First-principles data

CoWZrSi$_{2}$ [I-4m2, tetragonal]
functional: HISS
calculated band gap: 0.00 eV

CoZrMg [Cmcm, orthorhombic], (110)-oriented surface, t$_{film}$ = 12.4 Å
functional: BEEF-vdW
electronic DOS in a window of about ±0.2 eV centered on the Fermi energy: 0.818 states/eV per atom

RbK2LaBr6 [R3], Ba substituting for La, 1 in 4
functional: rev-vdW-DF2
remark: doubtful: it includes the strain energy of another functional's geometry
substitution energy E$_{sub}$: 2.68 eV

V5W11 [P4/mmm]
functional: HSE06 hybrid DFT
electronic DOS in a window of about ±0.4 eV centered on the Fermi energy: 0.410 states/eV per atom

BaSrRu2O6 [I-42m], Nb substituting for Ru, 1 in 6
functional: optB88-vdW
electronic DOS in a window of about ±0.4 eV centered on the Fermi energy: 0.534 states/eV per atom
electron spin polarization in an energy window around E$_{F}$: -8.66 %
net spin magnetic moment per cell: 6.731 Bohr magnetons
maximum local spin moment: 0.963 Bohr magnetons

GaPt$_{3}$Fe [C2/c, monoclinic], (001)-oriented surface, t$_{film}$ = 6.6 Å
functional: GGA-PBEsol
surface energy per unit area: 1.70 J/m^2

Ga$_{4}$Rh$_{5}$Ti [P4/mmm, tetragonal], (101)-oriented surface, t$_{film}$ = 11.5 Å
functional: r²SCAN+D3(BJ)-ATM
surface energy per unit area: 2.41 J/m^2

TiCs$_{2}$F$_{4}$Cl$_{2}$ [C2/m, monoclinic], (010)-oriented surface, t$_{film}$ = 6.9 Å
functional: GGA-PBEsol
ionization potential: 6.97 eV

Zr$_{6}$Sc$_{2}$SO [Fm-3m, cubic]
functional: WC
electronic DOS in a window of about ±0.4 eV centered on the Fermi energy: 0.831 states/eV per atom

hafnium digermanide [C2/c, monoclinic]
functional: HISS
electronic DOS in a window of about ±0.4 eV centered on the Fermi energy: 0.226 states/eV per atom

TiNb2Mo3 [P4/mmm], (101) surface, 12.0 Å film
functional: r2SCAN meta-GGA
electronic DOS in a window of about ±0.2 eV centered on the Fermi energy: 1.037 states/eV per atom

NaGe$_{6}$ [Cmcm, orthorhombic]
functional: MACE-MPA-0 (machine-learned potential)
Debye temperature Θ$_{D}$ from the average sound velocity: 256.2 K

moly disilicide [Pnma, orthorhombic], As$_{\mathrm{Si}}$ defect (10-fold site), 1 out of 16
functional: r2SCAN meta-GGA
substitution energy E$_{sub}$: 0.65 eV

ZrIBr$_{2}$ [Ama2, orthorhombic]
functional: r2SCAN meta-GGA
remark: doubtful: the cell's symmetry or starting geometry may have kept it from a lower structure
electronic DOS in a window of about ±0.4 eV centered on the Fermi energy: 0.524 states/eV per atom

Nb3S4 [P-3m1], Sb substituting for Nb (site 1 of 2), 1 in 12
functional: rVV10
substitution energy E$_{sub}$: 3.99 eV

Ta3Cu2Al3 [P3m1], (11-20) surface, 6.5 Å film
functional: HISS
remark: doubtful: it includes the strain energy of another functional's geometry
surface energy per unit area: 1.88 J/m^2